Simulation summary

## tetragonal Ti4MoCo3 (No. 123)
r2SCAN results
product of resistivity and electron mean free path along the least favourable axis: 17.5 ×10⁻¹⁶ Ω m²
current spin polarization: 23 %